Crystal & Symmetry & Functional & Mean ε2 of the transitions between bands from 800 to 2500 nm & Mean absorption of a small sphere in water from 700 to 1350 nm [μm² per μm³] & Mean absorption of a small sphere in water from 400 to 700 nm [μm² per μm³] \\
\hline
In$_{2}$GeTe$_{3}$ & No. 71 & DFT (r2SCAN) & 24.4 & 5.5 & 10.7 \\
C54 TiGe2 & Fddd & DFT (r2SCAN) & 33.1 & 4.9 & 9.8 \\
CdMg & No. 221 & DFT (r2SCAN) & 54.3 & 1.3 & 6.8 \\
Mn$_{2}$Pa & No. 139 & DFT (r2SCAN) & 50.0 & 3.0 & 14.2 \\
PdCaNa$_{4}$ & No. 63 & DFT (r2SCAN) & 14.5 & 4.3 & 88.9 \\
Al$_{2}$TcMo$_{2}$Nb$_{3}$ & No. 5 & DFT (r2SCAN) & 61.0 & 3.9 & 9.7 \\
Y$_{3}$Ge$_{7}$ & No. 65 & DFT (r2SCAN) & 51.4 & 3.4 & 11.6 \\
In$_{2}$NiSr$_{6}$ & No. 189 & DFT (r2SCAN) & 31.5 & 6.8 & 35.0 \\